First-principles data

Crystal & Symmetry & Case & Method & Electron affinity χ [eV] \\
\hline
CaZr(AsO$_4$)$_2$(100) & No. 119 & top layer O, then O and CaZrAs$_2$O$_4$, from the bulk band edges & DFT (r2SCAN) & 3.70 \\
Cs$_3$NpO$_2$Cl$_4$(001) & No. 15 & top layer half a plane of Cs, then CsOCl, from the bulk band edges & hybrid DFT (HSE06) & 1.18 \\
Na$_3$Ca$_2$BiO$_6$(001) & No. 70 & top layer Na, then CaO$_2$, from the bulk band edges & DFT (r2SCAN) & 2.33 \\
C$_{10}$H$_{12}$FeN$_6$O$_2$PdS$_4$(011) & No. 2 & top layer C, then H, from the bulk band edges & r2SCAN+rVV10 & 4.32 \\
La$_2$MgO$_4$(111) & No. 64 & top layer O, then O and La, from the bulk band edges & DFT (r2SCAN) & 1.04 \\
AgCuIn2Se4 & I-4 & (110) surface, ending in CuInSe2 over Se, from the bulk band edges & r2SCAN+rVV10 & 5.17 \\
C$_2$H$_6$K$_3$O$_8$P(010) & No. 2 & top layer O, then K, from the bulk band edges & hybrid DFT (HSE06) & 0.56 \\
LiSrP$_3$O$_9$(011) & No. 2 & top layer Li, then half a plane of O, SrO and O, from the bulk band edges & DFT (r2SCAN) & 0.26 \\
iridium trifluoride (IrF$_3$) & No. 167 & (10$\bar{1}$0)-oriented surface, top layer IrF$_3$, then IrF$_3$, from the bulk band edges & hybrid DFT (HSE06) & 3.85 \\
AgCrSnS$_4$(110) & No. 74 & top layer half a plane of Ag, then S, from the bulk band edges & DFT (r2SCAN) & 4.92 \\
BaAl$_4$Sb$_2$O$_{12}$(101) & No. 87 & top layer Al, then 2 O, from the bulk band edges & DFT (r2SCAN) & 1.96 \\
ZnBeS$_2$(010) & No. 33 & top layer S, then ZnBe, from the bulk band edges & DFT (r2SCAN) & 2.42 \\
SrBi$_2$O$_6$(0001) & No. 193 & top layer half a plane of Sr, then 3 O, from the bulk band edges & hybrid DFT (HSE06) & 3.67 \\
orthorhombic ruthenium sesquisilicide(100) & - & top layer half a plane of Si, then Si and Ru, from the bulk band edges & hybrid DFT (HSE06) & 3.94 \\
copper selenate (CuSeO$_4$) & No. 11 & (10$\bar{1}$)-oriented surface, top layer half a plane of Cu, then O, from the bulk band edges & hybrid DFT (HSE06) & 5.07 \\
SnSO4 & P-1 & (001) surface, ending in half a plane of O over S, from the bulk band edges & r2SCAN+rVV10 & 2.86 \\
Na$_2$AuBi(100) & No. 63 & top layer Na, then AuBi, from the bulk band edges & hybrid DFT (HSE06) & 1.92 \\
Ca$_2$FeN$_2$(20$\bar{1}$) & No. 12 & top layer Ca, then CaN$_2$, from the bulk band edges & hybrid DFT (HSE06) & 1.24 \\
Gd$_5$Y$_3$O$_{12}$(101) & No. 24 & top layer YO$_3$, then 2 Gd, from the bulk band edges & DFT (r2SCAN) & 0.75 \\
Mg3ZnTe4 & P-43m & (210) surface, ending in Te over MgZn, from the bulk band edges & hybrid DFT (HSE06) & 3.39 \\
MgBeSn$_2$As$_4$(001) & No. 82 & top layer half a plane of As, then BeSn, from the bulk band edges & r2SCAN+rVV10 & 4.43 \\
La15GdO24 & C2 & (21-1) surface, ending in O over 2 O, from the bulk band edges & DFT (r2SCAN) & 1.35 \\
Ag$_2$Ga$_2$TeSe$_3$(20$\bar{1}$) & No. 5 & top layer Ag, then Se, from the bulk band edges & hybrid DFT (HSE06) & 4.29 \\
La$_3$NS$_3$(101) & No. 62 & top layer S (out of LaS$_2$), then LaS (out of LaS$_2$) and La, from the bulk band edges & hybrid DFT (HSE06) & 3.38 \\
MgCdSn2P4 & I-4 & (101) surface, ending in half a plane of P over Cd, P and Sn, from the bulk band edges & r2SCAN+rVV10 & 3.76 \\
Y4Al2O9 & P21/c & (001) surface, ending in O over O and Y, from the bulk band edges & hybrid DFT (HSE06) & 1.14 \\
ferric selenite (Fe$_2$(SeO$_3$)$_3$) & No. 176 & (11$\bar{2}$2)-oriented surface, top layer O (out of SeO), then 2 O (out of 3 O), SeO, 2 Fe (out of Fe$_2$SeO), SeO (out of Fe$_2$SeO), O (out of 3 O), Se (out of SeO) and O, from the bulk band edges & hybrid DFT (HSE06) & 3.94 \\
Y$_2$TiVO$_6$(010) & No. 14 & top layer O, then O and Y, from the bulk band edges & hybrid DFT (HSE06) & 2.45 \\
YWN$_3$(11$\bar{1}$) & No. 15 & top layer W, then YN, from the bulk band edges & DFT (r2SCAN) & 0.93 \\
Ge$_4$Te$_3$S(010) & No. 13 & top layer Te, then Ge$_2$S, from the bulk band edges & hybrid DFT (HSE06) & 4.02 \\
zirconium trisulfide (ZrS$_3$) & No. 11 & (101)-oriented surface, top layer S, then S and ZrS, from the bulk band edges & r2SCAN+rVV10 & 4.64 \\
AgAs$_3$O$_8$(001) & No. 12 & top layer half a plane of Ag, then O, from the bulk band edges & DFT (r2SCAN) & 4.92 \\